{"formula": "(101)-oriented α-cristobalite SiO2 with a single-silanol surface concentration of 4.9 × 10¹⁴ cm⁻²", "case": "C atom (in CH5AlN; bonded to 3 H and Al) of the adsorbed product of the step O-AlMe2* + NH3 → O-AlMe(NH2)* + CH4 (earlier: AlMe3 monomer binds at O-H and loses Me as CH4), adsorbate coverage of 0.61 per nm²", "xc": "HSE06 ΔSCF on r2SCAN+rVV10 geometries", "remark": "its lab check passed, but had no case like this; the product may have lower forms", "C 1s XPS binding energy referred to the vacuum level of the surface before adsorption and calibrated to a single measured peak [eV]": 289.09}